First-principles data

## hexagonal RbLiS (space group P-6m2)
r2SCAN meta-GGA results
energy of formation: -1.34 eV/atom

## tetragonal Hf4PtPd (space group P4/mmm)
LAK results
energy of formation: -0.63 eV/atom

## YPd4CuGa2 (space group P4/mmm)
r²SCAN+SOC results
energy of formation: -0.60 eV/atom

## monoclinic InGaAl4N5As (space group Cm)
SOGGA11 results
energy of formation: -0.69 eV/atom